Calculated properties

HSE06 run on CuGeO3 (P21/c), (010)-oriented surface, 13.5 Å film finished: average distance from each atom to its closest neighbor = 1.789 angstrom, film thickness (nucleus to nucleus) = 13.39 angstrom, min. internuclear distance = 1.677 angstrom
r2SCAN run on Ba2IrO6 (P63mc), V_Ba^0 (site 1 of 2), 54-atom cell finished: density of states within about 0.4 eV of the Fermi energy = 0.584 states/eV per atom